First-principles data

With PBEsol, we obtain for LaPdFeGe₂ in F222 (-2.4% (001) biaxial strain) a magnetic moment of 0.00 μB/atom.
Calculations on LiV₈O₁₃ in P1 with r2SCAN yield a magnetic moment of 0.68 μB/atom.